{"formula": "Sc3Te2S2", "sg": "C2/m", "xc": "DFT-r2SCAN", "mean on site force constant (Sc) [N/m]": 99, "mean on site force constant (Te) [N/m]": 108, "mean on site force constant (S) [N/m]": 114}
{"formula": "lithium aluminum boride LiAlB14", "sg": "Imma", "xc": "DFT-r2SCAN", "mean on site force constant (Li) [N/m]": 18, "mean on site force constant (Al) [N/m]": 218, "mean on site force constant (B) [N/m]": 347}
{"formula": "Sr3Ge2P4", "sg": "P21/c", "xc": "r²SCAN+rVV10", "mean on site force constant (Sr) [N/m]": 77, "mean on site force constant (Ge) [N/m]": 184, "mean on site force constant (P) [N/m]": 120}
{"formula": "barium yttrium silver selenide BaYAgSe3", "sg": "Cmcm", "xc": "r²SCAN+rVV10", "mean on site force constant (Ag) [N/m]": 70, "mean on site force constant (Ba) [N/m]": 59, "mean on site force constant (Y) [N/m]": 101, "mean on site force constant (Se) [N/m]": 93}
{"formula": "BaSr2In6O12", "sg": "P-6", "xc": "DFT-r2SCAN", "mean on site force constant (Ba) [N/m]": 94, "mean on site force constant (Sr) [N/m]": 161, "mean on site force constant (In) [N/m]": 245, "mean on site force constant (O) [N/m]": 156}
{"formula": "CuZnPtO4", "sg": "Imma", "xc": "DFT-r2SCAN", "mean on site force constant (Cu) [N/m]": 219, "mean on site force constant (Zn) [N/m]": 145, "mean on site force constant (Pt) [N/m]": 703, "mean on site force constant (O) [N/m]": 237}
{"formula": "silver iron vanadium oxide AgFeV2O7", "sg": "P-1", "xc": "r²SCAN+U", "mean on site force constant (Ag) [N/m]": 67, "mean on site force constant (Fe) [N/m]": 212, "mean on site force constant (V) [N/m]": 741, "mean on site force constant (O) [N/m]": 236}
{"formula": "magnesium palladium oxide Mg2PdO4", "sg": "Imma", "xc": "DFT-r2SCAN", "mean on site force constant (Mg) [N/m]": 194, "mean on site force constant (Pd) [N/m]": 608, "mean on site force constant (O) [N/m]": 231}